Simulation summary

crystal, symmetry, system, functional, remark, harmonic average of the effective mass of holes over crystal directions [m₀]
ScInO3, "P2/m, No. 10", -, HSE, doubtful, 2.631
Rb3TcO4, I-42m, -2% uniaxial strain along [100], HLE17, doubtful, 9.138